Relaxed structures from a DFT study of Cr at the Σ3 (112)[1-10] symmetric tilt grain boundary in fcc Cu

They can include metastable forms and reference structures, such as a clean host or a free molecule. Learned potentials proposed many of the starting structures, and made any amorphous part.

A slab (CrCu232, net moment 4.7 μB), relaxed in r2SCAN with the first 20 atoms held:
233
Lattice="5.0567 6.1932 0 -5.0567 6.1932 0 0 0 54.39" pbc="T T F"
Cu -2.526 3.67 26.237
Cu 0.003 3.67 26.237
Cu 2.531 3.67 26.237
Cu 0.003 9.863 26.237
Cu -3.79 5.796 26.675
Cu -1.262 5.796 26.675
Cu 1.267 5.796 26.675
Cu 3.795 5.796 26.675
Cu -1.262 1.969 27.656
Cu 1.267 1.969 27.656
Cu -1.262 8.162 27.656
Cu 1.267 8.162 27.656
Cu 0.003 0.103 28.703
Cu -1.262 4.193 28.675
Cu 1.267 4.193 28.675
Cu -2.526 6.297 28.703
Cu 0.003 6.297 28.703
Cu 2.531 6.297 28.703
Cu -1.262 10.386 28.675
Cu 1.267 10.386 28.675
Cu -1.277 3.774 6.472
Cu 1.251 3.774 6.472
Cu -1.277 9.968 6.472
Cu 1.251 9.968 6.472
Cu -2.541 5.801 7.1
Cu -0.013 5.801 7.1
Cu 2.515 5.801 7.1
Cu -0.013 11.994 7.1
Cu -1.278 1.651 7.755
Cu 1.251 1.651 7.755
Cu -1.278 7.845 7.755
Cu 1.251 7.845 7.755
Cu -2.542 3.703 8.555
Cu -0.013 3.703 8.555
Cu 2.515 3.703 8.555
Cu -0.013 9.896 8.555
Cu -3.806 5.803 9.268
Cu -1.277 5.803 9.268
Cu 1.251 5.803 9.268
Cu 3.779 5.803 9.268
Cu -0.012 1.667 9.986
Cu -2.541 7.86 9.986
Cu -0.012 7.86 9.986
Cu 2.516 7.86 9.986
Cu -1.276 3.736 10.725
Cu 1.253 3.736 10.725
Cu -1.275 9.929 10.725
Cu 1.253 9.929 10.725
Cu -2.538 5.8 11.454
Cu -0.01 5.8 11.454
Cu 2.518 5.8 11.454
Cu -0.01 11.993 11.454
Cu -1.274 1.67 12.179
Cu 1.255 1.67 12.18
Cu -1.274 7.863 12.18
Cu 1.255 7.863 12.18
Cu -2.538 3.733 12.914
Cu -0.01 3.733 12.914
Cu 2.519 3.733 12.914
Cu -0.01 9.926 12.914
Cu -3.801 5.798 13.645
Cu -1.273 5.798 13.645
Cu 1.255 5.798 13.645
Cu 3.784 5.798 13.645
Cu -0.008 1.667 14.372
Cu -2.536 7.86 14.372
Cu -0.008 7.86 14.372
Cu 2.521 7.86 14.372
Cu -1.271 3.73 15.103
Cu 1.258 3.73 15.103
Cu -1.271 9.923 15.103
Cu 1.258 9.923 15.103
Cu -2.534 5.793 15.834
Cu -0.006 5.793 15.834
Cu 2.523 5.793 15.834
Cu -0.006 11.986 15.834
Cu -1.27 1.664 16.561
Cu 1.259 1.664 16.561
Cu -1.27 7.857 16.561
Cu 1.259 7.857 16.561
Cu -2.533 3.726 17.297
Cu -0.005 3.726 17.297
Cu 2.523 3.726 17.297
Cu -0.005 9.919 17.297
Cu -3.796 5.788 18.023
Cu -1.268 5.788 18.023
Cu 1.26 5.788 18.023
Cu 3.789 5.788 18.023
Cu -0.003 1.66 18.746
Cu -2.531 7.853 18.746
Cu -0.003 7.853 18.746
Cu 2.526 7.853 18.746
Cu -1.266 3.722 19.495
Cu 1.262 3.722 19.495
Cu -1.266 9.916 19.495
Cu 1.262 9.916 19.495
Cu -2.53 5.783 20.211
Cu -0.002 5.783 20.211
Cu 2.527 5.783 20.211
Cu -0.002 11.977 20.211
Cu -1.265 1.656 20.929
Cu 1.263 1.656 20.929
Cu -1.265 7.849 20.929
Cu 1.263 7.849 20.929
Cu -2.529 3.717 21.702
Cu 0 3.717 21.702
Cu 2.528 3.717 21.702
Cu 0 9.91 21.702
Cu -3.792 5.774 22.392
Cu -1.264 5.774 22.392
Cu 1.265 5.774 22.392
Cu 3.793 5.774 22.392
Cu 0.001 1.652 23.105
Cu -2.527 7.845 23.104
Cu 0.002 7.845 23.104
Cu 2.53 7.845 23.104
Cu -1.262 3.711 23.931
Cu 1.266 3.711 23.931
Cu -1.262 9.904 23.931
Cu 1.266 9.904 23.931
Cu -2.526 5.763 24.555
Cu 0.002 5.763 24.556
Cu 2.531 5.763 24.556
Cu 0.002 11.956 24.556
Cu -1.261 1.648 25.266
Cu 1.268 1.648 25.266
Cu -1.261 7.841 25.266
Cu 1.268 7.841 25.266
Cu 0.004 2.363 29.819
Cu -2.524 8.556 29.819
Cu 0.004 8.556 29.819
Cu 2.532 8.556 29.82
Cu -3.789 6.604 30.742
Cu -1.26 6.604 30.742
Cu 1.268 6.604 30.742
Cu 3.797 6.604 30.741
Cu -2.523 4.52 31.044
Cu 0.005 4.52 31.044
Cu 2.533 4.52 31.044
Cu 0.005 10.713 31.044
Cu -1.259 2.549 32.006
Cu 1.269 2.549 32.006
Cu -1.26 8.742 32.006
Cu 1.269 8.742 32.007
Cu 0.004 0.493 32.82
Cu -2.525 6.686 32.82
Cu 0.004 6.686 32.82
Cu 2.532 6.686 32.82
Cu -1.262 4.622 33.361
Cu 1.267 4.622 33.361
Cu -1.262 10.816 33.361
Cu 1.267 10.816 33.361
Cu 0.003 2.585 34.195
Cu -2.526 8.778 34.195
Cu 0.002 8.778 34.195
Cu 2.531 8.778 34.194
Cu -3.791 6.706 34.951
Cu -1.262 6.706 34.951
Cu 1.266 6.706 34.951
Cu 3.794 6.706 34.951
Cu -2.528 4.645 35.605
Cu 0 4.645 35.604
Cu 2.529 4.645 35.604
Cu 0 10.838 35.604
Cu -1.264 2.59 36.38
Cu 1.264 2.59 36.381
Cu -1.264 8.783 36.381
Cu 1.264 8.783 36.38
Cu -0.003 0.522 37.118
Cu -2.53 6.715 37.116
Cu 0 6.715 37.119
Cu 2.527 6.715 37.119
Cu -3.796 4.655 37.818
Cu -1.267 4.654 37.818
Cu 1.261 4.654 37.818
Cu 3.79 4.654 37.818
Cu -0.003 2.594 38.566
Cu -2.531 8.787 38.567
Cu -0.002 8.787 38.566
Cu 2.526 8.787 38.566
Cu -3.796 6.722 39.297
Cu -1.267 6.722 39.297
Cu 1.261 6.722 39.302
Cu 3.788 6.722 39.302
Cu -2.533 4.659 40.017
Cu -0.005 4.66 40.019
Cu 2.524 4.659 40.019
Cu -0.004 10.853 40.019
Cu -1.272 2.598 40.754
Cu 1.257 2.599 40.752
Cu -1.268 8.792 40.752
Cu 1.261 8.792 40.754
Cu -0.006 0.533 41.483
Cu -2.535 6.726 41.478
Cu -0.007 6.726 41.483
Cu 2.522 6.726 41.49
Cu -3.798 4.662 42.214
Cu -1.273 4.663 42.214
Cu 1.257 4.664 42.215
Cu 3.787 4.664 42.215
Cu -0.012 2.602 42.943
Cu -2.535 8.795 42.933
Cu -0.002 8.795 42.943
Cu 2.521 8.792 42.954
Cu -3.798 6.728 43.666
Cu -1.275 6.728 43.666
Cu 1.252 6.732 43.675
Cu 3.788 6.732 43.675
Cu -2.538 4.656 44.41
Cu -0.013 4.665 44.41
Cu 2.519 4.662 44.408
Cu -0.005 10.858 44.41
Cu -1.268 2.609 45.149
Cu 1.254 2.6 45.115
Cu -1.274 8.793 45.115
Cu 1.248 8.802 45.15
Cu -0.005 0.52 45.846
Cu -2.539 6.692 45.839
Cu -0.016 6.713 45.846
Cu 2.518 6.713 45.835
Cu 1.227 4.646 46.614
Cu -3.796 4.652 46.65
Cu -1.283 4.652 46.649
Cu -1.249 10.839 46.614
Cu 0 2.614 47.331
Cu -2.538 8.769 47.285
Cu -0.021 8.807 47.331
Cu 2.518 8.796 47.31
Cu -3.804 6.768 47.94
Cu -1.272 6.768 47.94
Cu 1.255 6.764 47.955
Cu 3.782 6.764 47.955
Cr 2.518 4.613 48.851
